Simulation summary

When the (010) surface plane of ordered CdSe0.6Te0.4 in R3m (slab thickness = 4.4 Å) is calculated with PBEsol, the surface formation energy is 0.24 J/m^2.
When the (001) surface plane of VNbO4 in I41/a (slab thickness = 5.1 Å) is calculated with r²SCAN+D3(BJ)-ATM (remark: doubtful: the gap is so narrow that the bands may be crossed or inverted), the computed band gap is 0.09 eV.
We ran HSE06 on V5W3 in Cmmm and found that its E_f is -0.06 eV/atom.
When the point defect Co_V in dreyerite (BiVO4) (substitution level 1/6) is calculated with DD-RSH-CAM (remark: doubtful), the computed largest Eg near the Fermi energy is 2.499 eV and the computed HOMO-LUMO energy gap ΔEHL is 0.000 eV.
We ran BEEF-vdW on the (100) surface of SrAg5In in I-4m2 (7.2 Å film) and found that its DOS within ~0.2 eV of EF is 0.367 states/eV per atom.
When scheelite-type EuVO4 is calculated with PBEsol+U+SOC, the magnetization M is 0.99 μB/atom.
We ran HSE06 on the (010) surface plane of YAu6Al in C2/m (slab thickness = 8.6 Å) (remark: doubtful: it includes the strain energy of another functional's geometry) and found that its surface formation energy is 1.01 J/m^2.
When the (10-11) surface plane of Pd3S2 in R32 (slab thickness = 13.1 Å) is calculated with HSE06, the work function is 5.04 eV.
We ran r²SCAN on the point defect N_O (next to 1 Cu and 2 W) in CuGaW2O8 in C2/c (substitution level 1/32) and found that its unit-cell parameter a is 9.200 Å, its lattice constant b is 11.35 Å, its c lattice constant is 4.920 Å, its average nearest-neighbor distance at the 3-coordinate dopant site is 1.930 Å and its volumetric strain based on volume per atom is -0.195 %.
When V5RuFe4 in P4/mmm is calculated with PBEsol, the magnetization M is 0.35 μB/atom.
When the point defect As_Se (6-fold site) in Sc2Se3 in R-3m (substitution level 1/21) is calculated with rev-vdW-DF2, the substitution energy E_sub is 1.79 eV.
When the point defect Sc_Ta (14-fold site) in Ta8V in I4/mmm (substitution level 1/24) is calculated with r²SCAN, the unit-cell parameter a is 9.873 Å, the c lattice constant is 3.272 Å, the average nearest-neighbor distance at the 14-coordinate dopant site is 3.087 Å and the volumetric strain based on volume per atom is 1.075 %.